{"formula": "trigonal Al2As2GaP", "sg": "No. 156", "case": "(11-20) slab, thickness t = 4.0 Å", "xc": "HSE06@PBE", "ionization potential [eV]": 6.02}
{"formula": "trigonal SSeSn", "sg": "No. 156", "case": "freestanding sheet, 2 ML", "xc": "HSE06", "ionization potential [eV]": 6.51}
{"formula": "HfZrO4", "sg": "Pc", "case": "(010) surface, 10.5 Å film", "xc": "HSE06@PBE", "ionization potential [eV]": 8.36}
{"formula": "orthorhombic Hg2O4Si", "sg": "No. 70", "case": "freestanding sheet, 2 ML", "xc": "PBE+D3(BJ)", "ionization potential [eV]": 6.74}